- α-quartz GeO2 (P3121), Cu migration by the interstitial mechanism, path: the lowest for long-range travel along one line, charge +2: HSE06 (remark: not checked against measurements) activation barrier for hopping 0.14 eV
- Nb2N (No. 162), migration of the Ti interstitial: r2SCAN (remark: not checked against measurements) in-plane migration barrier, (001) plane 0.72 eV, activation energy for migration in three dimensions 0.73 eV, highest saddle-point energy along the Ti diffusion path relative to bulk Ti 6.62 eV
- HfB2 (No. 191), vacancy-assisted Zr migration, Hf-site substitutional–vacancy pair, vacancy also on the Hf site: r2SCAN (remark: not checked against measurements; activation energies built on it missed their lab check) in-plane migration barrier, (001) plane 6.65 eV, upper bound on the migration barrier for three-dimensional diffusion 9.23 eV, highest saddle-point energy for solute jumps, relative to the most stable solute–vacancy pair 6.56 eV
- RhSi (No. 62), migration of the Mo interstitial, short axis b, intermediate axis a, long axis c: optB86b-vdW on r2SCAN geometries (remark: not checked against measurements) diffusion barrier along [010] 0.90 eV, activation energy for migration in three dimensions 1.44 eV, highest saddle-point energy along the Mo diffusion path relative to bulk Mo 4.93 eV, E_int − E_min, with E_int for the true interstitial and E_min for the lowest-energy form, on a host site 0.39 eV, diffusion barrier between interstitial sites, excluding paths that rest on a host atom's site 1.14 eV
- diffusion of the interstitial N along the coincidence interface of Al-terminated θ-CuAl2(001) with two sheets of graphene, supercell with 3:20 surface unit cells, rotation angle 15°, in-plane strains in graphene of 3.5% and -0.4%: r2SCAN+rVV10 (remark: the same calculation in r2SCAN missed its lab check; an idealized interface) migration energy barrier in the [010] direction 1.46 eV, migration energy barrier in the [-100] direction 1.46 eV, lowest activation energy for migration along the boundary minus that in the bulk -0.30 eV, migration barrier in the easiest direction minus the bulk's, plus the segregation energy -0.21 eV
- NiAl (Pm-3m), Y migration by the vacancy mechanism, on Al's site, paired with a vacancy of Al: r2SCAN (remark: not checked against measurements; activation energies built on it missed their lab check) activation energy for migration in three dimensions 2.55 eV, highest saddle-point energy for solute jumps, relative to the most stable solute–vacancy pair 2.55 eV
- TaB2 (P6/mmm), Si migration by the vacancy mechanism, on Ta's site, paired with a vacancy of Ta: optB86b-vdW on r2SCAN geometries (remark: not checked against measurements; an upper bound; activation energies built on it missed their lab check) in-plane migration barrier, (001) plane 4.44 eV, upper bound on the migration barrier for three-dimensional diffusion 6.92 eV, highest saddle-point energy for solute jumps, relative to the most stable solute–vacancy pair 0.86 eV
- ZrB2 (No. 191), vacancy-assisted Be migration, Zr-site substitutional–vacancy pair, vacancy also on the Zr site: optB86b-vdW on r2SCAN geometries (remark: not checked against measurements; an upper bound; activation energies built on it missed their lab check) in-plane migration barrier, (001) plane 4.42 eV, highest saddle-point energy for solute jumps, relative to the most stable solute–vacancy pair 0.54 eV
- Ni2Al3 (P-3m1), Re migration by the vacancy mechanism, on Ni's site, paired with a vacancy of Ni: PBEsol on r2SCAN geometries (remark: not checked against measurements; activation energies built on it missed their lab check) in-plane migration barrier, (001) plane 2.55 eV, upper bound on the migration barrier for three-dimensional diffusion 2.76 eV, highest saddle-point energy for solute jumps, relative to the most stable solute–vacancy pair 2.55 eV
- Ta4N5 (No. 87), migration of the Cd interstitial: r2SCAN (remark: not checked against measurements; a lower path may be missing) diffusion barrier along [001] 3.77 eV, upper bound on the migration barrier for three-dimensional diffusion 4.88 eV, highest saddle-point energy along the Cd diffusion path relative to bulk Cd 8.14 eV
- WC (No. 187), vacancy-assisted Au migration, C-site substitutional–vacancy pair, vacancy also on the C site: r2SCAN (remark: not checked against measurements; an upper bound; activation energies built on it missed their lab check) in-plane migration barrier, (001) plane 4.15 eV, upper bound on the migration barrier for three-dimensional diffusion 4.97 eV, highest saddle-point energy for solute jumps, relative to the most stable solute–vacancy pair 1.97 eV
- Ta2N (P-31m), In migration by the vacancy mechanism, on Ta's site, paired with a vacancy of Ta: optB86b-vdW on r2SCAN geometries (remark: not checked against measurements; activation energies built on it missed their lab check) in-plane migration barrier, (001) plane 3.87 eV, upper bound on the migration barrier for three-dimensional diffusion 4.32 eV, highest saddle-point energy for solute jumps, relative to the most stable solute–vacancy pair 0.90 eV